{"formula": "cubic ZnS(110) on top of M'-GdTaO4(001), lattice match 3", "xc": "r2SCAN+rVV10 with HSE06 band edges", "remark": "4f levels left out", "valence band discontinuity ΔE_v (positive if higher in ZnS) [eV]": 2.08, "conduction band discontinuity ΔE_c (positive if higher in ZnS) [eV]": -0.120}